Simulation summary

compound & symmetry & system & method & volume [Å³/atom] \\
\hline
tetragonal BaSrZr$_{2}$O$_{6}$ & P4/mmm & at 4 GPa & PET-OMat-S (machine-learned potential) & 14.5 \\
hexagonal TaWS$_{4}$ & P$\bar{6}$m2 & - & LDA & 17.4 \\